First-principles data

Compound; System; Theory; Remark; ⁷¹Ga NMR quadrupolar coupling parameter C_Q [MHz]; EFG asymmetry parameter η
amorphous form of InGaZnO4; "Ga atom (bonded to 4 O; to 5 O without the defect; 2.21 Å from the defect) at an O vacancy (charge +2; the missing O was bonded to 1 In and 2 Ga; nearest metals Ga at 1.9 Å, Ga at 2.2 Å, In at 2.3 Å, Zn at 2.8 Å and Zn at 2.9 Å)"; DFT (r2SCAN); "such values missed their lab check; a learned potential made the glass"; 20.5; 0.35